## Ge₃HfO₈ (Immm, No. 71)
GGA-PBEsol results
d_max from O to its first coordination shell: 2.039 Å

## polar orthorhombic ZrO₂
GGA-PBEsol results
d_max from O to its first coordination shell: 2.251 Å

## MoHfO₅ (Pm, No. 6), -0.75% (001) biaxial strain
GGA-PBEsol results
d_max from O to its first coordination shell: 2.132 Å
perpendicular strain ε_⊥ along the (001) normal: 0.389 %

## Ti₃SrBa₂O₉ (Cmm2, No. 35), -1.2% (010) biaxial strain
GGA-PBEsol results
d_max from O to its first coordination shell: 1.987 Å
perpendicular strain ε_⊥ along the (010) normal: 0.702 %